DFT results

| formula | symmetry | system | theory | remark | E_f [eV/atom] |
|---|---|---|---|---|---|
| hexagonal As3 Ba5 | P6_3/mcm, #193 | - | r²SCAN | - | -1.25 |
| Ta16Cu2Au2AlGa3 | I422 | - | GGA-PBEsol | - | -0.09 |
| Sc3Zr2Co2 | C2/m | - | GGA-PBEsol | - | -0.24 |
| triclinic Cd4 Fe1 O1 Se1 Te3 | P1, #1 | - | GGA-PBEsol | - | -0.36 |
| La6InGe2 | P-62m | - | r²SCAN | - | -0.64 |
| trigonal Cu4 Ga1 Pd7 | P-3m1, #164 | - | r2SCAN+rVV10 | - | -0.23 |
| tetragonal Ag1 Ga1 Sr2 | P4/mmm, #123 | - | PET-OMat-S (machine-learned potential) | - | -0.32 |
| rhombohedral Ga2 Mg1 Pt2 Zn2 | R-3m, #166 | - | r2SCAN+D3(BJ)-ATM | doubtful: it includes the strain energy of another functional's geometry | -0.58 |
| monoclinic Bi2 Gd2 O3 S3 | Cm, #8 | - | r²SCAN | doubtful: it includes the strain energy of another functional's geometry | -1.92 |
| rhombohedral Bi1 In4 O8 Sb3 | R-3m, #166 | - | DFT-LDA | doubtful: it includes the strain energy of another functional's geometry | -1.49 |
| orthorhombic Al5 Sb3 Se3 | Pmm2, #25 | - | HSE | doubtful: it includes the strain energy of another functional's geometry | -0.57 |
| monoclinic uranyl metaborate (UB2O6) | C2/c, #15 | isolated sheet, 1 layer | r2SCAN+D3(BJ) | - | -2.80 |
| orthorhombic Ca2 Mg1 Ni2 O6 | Amm2, #38 | - | GGA-PBEsol | - | -1.88 |
| Zr2TiN | Immm | - | r2SCAN+SOC | doubtful: it includes the strain energy of another functional's geometry | -1.05 |
| tetragonal Au1 Pd1 Ti3 Zr1 | I4/mmm, #139 | - | GGA-PBEsol | - | -0.39 |
| tetragonal As2 Ba1 Ir2 | I4/mmm, #139 | - | MACE-MPA-0 (machine-learned potential) | - | -0.62 |
| MgHgTe2 | Pmn21 | - | WC | - | -0.48 |
| tetragonal Ge2 Ta1 Zr2 | P4/mbm, #127 | - | PET-OMAD-S (machine-learned potential) | - | -0.79 |
| tetragonal Mn3 Ni12 Ta1 | P4/mmm, #123 | - | r²SCAN | doubtful: it includes the strain energy of another functional's geometry | -0.23 |
| monoclinic Hf1 S4 Sn1 | P2_1/m, #11 | - | SCAN | doubtful: it includes the strain energy of another functional's geometry | -1.11 |
| rhombohedral Ca3 N3 Si1 | R-3, #148 | - | r²SCAN | - | -1.28 |
| LaSeS | Cm | - | GGA-PBEsol | - | -1.76 |
| hexagonal Ba3 P1 Sb2 | P-62m, #189 | - | PBEsol+D3 | doubtful: it includes the strain energy of another functional's geometry | -0.99 |
| monoclinic Bi1 Br1 Cs1 I5 Sn1 | Cc, #9 | - | GGA-PBEsol | - | -0.97 |